the study of a defect (r2SCAN, against HSE06's band edges, with one trapped carrier's self-interaction removed) run on Cd2SnSiP4 (I-4), B replacing Si (B_Si) finished: E_form (mid-gap Fermi level, growth conditions favoring the defect) = 1.23 eV, formation energy of the defect on its preferred site (Fermi level at midgap, most favourable chemical potentials) = 1.23 eV
the study of a defect (r2SCAN, against HSE06's band edges) run on Na3B5O8S (P21/c), interstitial H finished: E_form (mid-gap Fermi level, growth conditions favoring the defect) = 1.39 eV
the study of a defect (r2SCAN+rVV10, against HSE06's band edges) run on SrCaMgP2 (Cmc21), Na replacing Ca (Na_Ca) finished: E_form (mid-gap Fermi level, growth conditions favoring the defect) = 0.26 eV
the study of a defect (r2SCAN, against HSE06's band edges) run on SrCa2O3 (P-3m1), interstitial F finished: E_form (mid-gap Fermi level, growth conditions favoring the defect) = 2.07 eV, midgap interstitial formation energy E_form relative to the elemental phase = -1.87 eV
the study of a defect (r2SCAN, against HSE06's band edges) run on ordered In0.5Al0.5N (Pna21), Cu replacing Al (Cu_Al) finished: E_form (mid-gap Fermi level, growth conditions favoring the defect) = 3.53 eV, formation energy of the defect on its preferred site (Fermi level at midgap, most favourable chemical potentials) = 3.53 eV
the study of a defect (r2SCAN+rVV10, against HSE06's band edges) run on BiRhTe (P213), interstitial H finished: E_form (mid-gap Fermi level, growth conditions favoring the defect) = 0.97 eV
the study of a defect (r2SCAN+rVV10, against HSE06's band edges) run on Cd2Sn2SbAs3 (C2), interstitial S finished: E_form (mid-gap Fermi level, growth conditions favoring the defect) = 2.07 eV, midgap interstitial formation energy E_form relative to the elemental phase = 0.69 eV
the study of a defect (r2SCAN+rVV10, against HSE06's band edges) run on Rb2US4 (I4/mmm), F replacing S (F_S) finished: E_form (mid-gap Fermi level, growth conditions favoring the defect) = 0.33 eV
the study of a defect (r2SCAN, against HSE06's band edges, with one trapped carrier's self-interaction removed) run on LuTa3O9 (P21/m), interstitial Na finished: E_form (mid-gap Fermi level, growth conditions favoring the defect) = -1.04 eV, midgap interstitial formation energy E_form relative to the elemental phase = -2.83 eV
the study of a defect (r2SCAN, against HSE06's band edges) run on ordered Sc0.125Ga0.875N (Cm), Fe interstitial (Fe_i) finished: E_form (mid-gap Fermi level, growth conditions favoring the defect) = 3.78 eV, midgap interstitial formation energy E_form relative to the elemental phase = 3.71 eV
the study of a defect (r2SCAN, against HSE06's band edges) run on ordered Mg0.75Cd0.25S (P-43m), N replacing S (N_S) finished: E_form (mid-gap Fermi level, growth conditions favoring the defect) = 2.61 eV
the study of a defect (r2SCAN, against HSE06's band edges) run on Cu2In2SeS3 (C2), Zn interstitial (Zn_i) finished: E_form (mid-gap Fermi level, growth conditions favoring the defect) = 2.15 eV, midgap interstitial formation energy E_form relative to the elemental phase = 1.22 eV
the study of a defect (r2SCAN+rVV10, against HSE06's band edges) run on CuIn3As2Se2 (P-4m2), Cu interstitial (Cu_i) finished: E_form (mid-gap Fermi level, growth conditions favoring the defect) = 0.80 eV, midgap interstitial formation energy E_form relative to the elemental phase = 0.80 eV
the study of a defect (r2SCAN, against HSE06's band edges, with one trapped carrier's self-interaction removed) run on ZnBe2Se3 (Cc), P replacing Se (P_Se) finished: E_form (mid-gap Fermi level, growth conditions favoring the defect) = 0.10 eV
the study of a defect (r2SCAN, against HSE06's band edges) run on cubic boron nitride, Pd replacing B (Pd_B) finished: E_form (mid-gap Fermi level, growth conditions favoring the defect) = 10.80 eV
the study of a defect (r2SCAN+rVV10, against HSE06's band edges) run on chalcopyrite MgGeSb2, vanadium replacing Ge finished: E_form (mid-gap Fermi level, growth conditions favoring the defect) = 1.28 eV